## Bi₂CaO₆ (space group P4₂/mnm), neutral bismuth vacancy, 36-atom cell, from the pure elements
r2SCAN+rVV10 results
remark: doubtful: it includes the strain energy of another functional's geometry
defect formation enthalpy ΔHf: 10.69 eV

## K2Sn3Te5 (space group C2/m)
DFT-HSE06 results
calculated minimum direct band gap: 0.615 eV

## delafossite copper(I) aluminate (space group R-3m), substitutional tungsten on the aluminum site, 1 in 13
DFT-HSE06 results
energy of substitution: 5.96 eV

## SrPd2In (space group P63/mmc)
HISS results
calculated band gap Eg: 0.00 eV

## NiYGe₂ (space group Cmcm), (100) surface, 6.1 Å film
DFT-r2SCAN results
avg. NN distance rNN: 2.475 Å
slab thickness between the outermost nuclei: 4.588 Å
smallest interatomic separation: 2.281 Å

## Al₂Ga₅N₇ (space group Imm2)
DFT-HSE06 results
calculated maximum gap around the Fermi energy: 3.463 eV
calculated energy of the lowest unoccupied state relative to the highest occupied state: 3.463 eV

## Na2H4BO4Cl (space group P4/nmm), I substituting for Cl, 1 in 4
DFT-HSE06 results
calculated maximum gap around the Fermi energy: 6.262 eV
calculated energy of the lowest unoccupied state relative to the highest occupied state: 6.262 eV

## Pt₂Rh₂TiScMg₂ (space group P-42m)
PET-OMAD-S (machine-learned potential) results
E_f: -0.84 eV atom⁻¹

## AlCu₅Ag₆ (space group Amm2), neutral silver vacancy (next to 8 Ag, 2 Al and 2 Cu), 36-atom cell, from the pure elements
DFT-r2SCAN results
defect formation enthalpy ΔHf: 0.48 eV

## Be3Zn4Te7 (space group R3m), neutral Be vacancy (site 2 of 3), 42-atom cell
DFT-HSE06 results
remark: doubtful: the moment doesn't fit the electron count, so bands are partly filled on this k-mesh
calculated maximum gap around the Fermi energy: 2.385 eV
calculated energy of the lowest unoccupied state relative to the highest occupied state: 0.000 eV
total spin moment ms of the cell: 0.999 μB
largest local spin magnetic moment μ_spin: 0.342 μB

## NbSc₂B₆ (space group P6/mmm)
HSE03 results
DOS within ~0.4 eV of EF: 0.149 states/eV per atom

## copper(II) titanate (space group P-1)
HSE12s results
calculated maximum gap around the Fermi energy: 4.569 eV
calculated energy of the lowest unoccupied state relative to the highest occupied state: 4.569 eV
largest local spin magnetic moment μ_spin: 0.824 μB

## Ca₆O₅F (space group C2/m), (010) surface, 15.2 Å film
AM05 results
remark: doubtful: it includes the strain energy of another functional's geometry
E_surf: 1.34 J/m^2

## HfTiSb (space group P4/nmm), neutral Ti vacancy, 24-atom cell
DFT (LDA) results
DOS within ~0.4 eV of EF: 0.731 states/eV per atom

## AlRuZr (space group Cmcm)
DFT-r2SCAN results
DOS within ~0.4 eV of EF: 0.536 states/eV per atom

## Fe3In (space group P63/mmc), neutral In vacancy, 24-atom cell
DFT-r2SCAN results
DOS within ~0.4 eV of EF: 0.680 states/eV per atom
spin polarization near EF: -47.79 %
total spin moment ms of the cell: 48 μB
largest local spin magnetic moment μ_spin: 2.798 μB